Calculated properties

Crystal, Case, Theory, Electron work function [eV]
Sc5Bi4Se, "(001)-oriented film, about 15 Å thick (on the ordered crystal's own axes)", DFT-PBEsol, 3.98